Computed values

the post-reactive complex for MoO2Br2 + Si(NH2)3 → MoO2Br + SiBr(NH2)3 (gas phase) (doublet; second reactant: a molecular model of a K centre, which is a threefold Si with an unpaired electron; surface modeled: silicon nitride) was studied in ωB97X-D3(BJ), where its molybdenum–bromine distance for the bond that the reaction cleaves equals 5.18 angstrom, its MBO(Mo–Br) for the bond broken during the reaction equals 0.00, its distance between the Si and Br atoms that become bonded in the reaction equals 2.21 angstrom and its Si–Br Mayer BO (bond made in the reaction) equals 1.17.